First-principles data

- Ag2GeTe3(010) slab (No. 9), film 20.0 angstroms in thickness: HSEsol+SOC electron affinity χ 4.63 eV
- MgBeCd2Te4 (Cm), (010) surface, 4.4 Å film: DFT-PBEsol electron affinity χ 3.17 eV
- CdSiN2 (I-42d), (110) surface, 10.1 Å film: DFT-r2SCAN electron affinity χ 3.92 eV
- Sc2S2BrI, 2D sheet: DFT-PBEsol (remark: doubtful) electron affinity χ 4.42 eV
- ZrS2I2, sheet: r2SCAN+D3(BJ) electron affinity χ 4.57 eV
- MgZnSe2(010) slab (No. 26), film 14.2 angstroms in thickness: MS0 electron affinity χ 3.42 eV
- In3Ga2As4Sb (R3m), (11-20) surface, 4.2 Å film: MS0 electron affinity χ 3.66 eV
- HgZn2Te3(100) slab (No. 119), film 8.8 angstroms in thickness: HSE12 electron affinity χ 3.48 eV
- A-type lanthanum oxide(10-11) slab, film 5.9 angstroms in thickness: DFT-r2SCAN electron affinity χ 0.89 eV [experimental value: La2O3 (P-3m1): electron affinity = 1.9 eV]
- InGaTe2 (No. 164), 2D sheet, 1-layer: MS-B86bl (remark: doubtful) electron affinity χ 3.87 eV
- Cd2SSe(110) slab (No. 122), film 6.3 angstroms in thickness: DFT-HSE06 electron affinity χ 3.80 eV
- HfSnO4, film, in (001) orientation,, thickness ≈ 10 Å, indices referred to the ordered cell, Se substituted for the outermost O: rev-vdW-DF2 electron affinity χ 6.33 eV
- ScCuSe2(11-20) slab (No. 156), film 7.8 angstroms in thickness: HISS electron affinity χ 3.34 eV
- KRhSe2(11-20) slab (No. 166), film 7.7 angstroms in thickness: DFT-HSE06 electron affinity χ 3.01 eV
- MnSnSe4 (No. 12), 2D sheet, 1-layer: DFT-HSE06 (remark: doubtful) electron affinity χ 5.44 eV
- Ta2W2S7Se (No. 8), 2D sheet, 1-layer: HSE06+D3(BJ) (remark: doubtful) electron affinity χ 5.64 eV